Within rev-vdW-DF2//r²SCAN+rVV10, the etch step (*O)3Si(OH) + HF(g) + NH3(g) → (*O)3SiF + H2O(g) + NH3(g) (HF replacing OH, with NH3 as the proton's relay) on amorphous SiO$_{2}$ surface with OSiMe3 and OH coverages of 2.1 and 2.1 nm⁻², respectively (scission of the 1.62 Å bond at the Si with starting Si-O bonds of 1.60, 1.61, 1.62 and 1.65 Å, in-plane cell area 1.45 nm²) (remark: not checked against measurements; one patch of a glass that a learned potential made; one site of one small amorphous model) is found to have a net energy change from isolated reactants to isolated products of -0.10 eV, an energy of the adsorbed products relative to the separated reactants of -1.27 eV and an energy change on desorption of both gaseous product molecules of 1.18 eV.
In/Y co-doped rocksalt AlN with 12.5% In and 12.5% Y on the cation sites (cell and ions relaxed to zero stress, single Al$_{36}$In$_{6}$Y$_{6}$N$_{48}$ SQS cell) was studied in r²SCAN+rVV10, where its effective CN of N equals 5.3 and its d$_{mean}$(N), bond length equals 2.091 angstrom.